Calculated properties

Compound & Space group & Theory & Result \\
\hline
MgZnSi$_{2}$P$_{4}$ & Pc & HSE06 & computed min. direct gap 2.38 eV \\
Ta$_{5}$WTe$_{2}$ & Pmma & r2SCAN+rVV10 & magnetic moment 0.0 Bohr magnetons per atom \\
BaAgP & P63/mmc & r2SCAN+rVV10 & crystal density 5.95 g/cm^3; cohesive energy (E$_{coh}$) 3.87 eV atom⁻¹ \\
LiCuNiF$_{6}$ & P4$_{2}$nm & r2SCAN+U & magnetic moment 0.0 Bohr magnetons per atom \\
Rb$_{2}$BiCl$_{4}$ & I4/mcm & r2SCAN & crystal density 3.59 g/cm^3; decomposition energy (negative if stable) 69 meV atom⁻¹; cohesive energy (E$_{coh}$) 3.00 eV atom⁻¹; total DOS at the Fermi energy 0.05 per eV per atom \\
UNi$_{4}$Al & Cmmm & r2SCAN & atomic volume 14 Å3/atom \\
CoV3O6 & P1 & r2SCAN+U & modulus of rigidity 85 GPa; Young's modulus of elasticity 222 GPa \\
ZrIBr & R-3 & r2SCAN+rVV10 & atomic volume 31 Å3/atom \\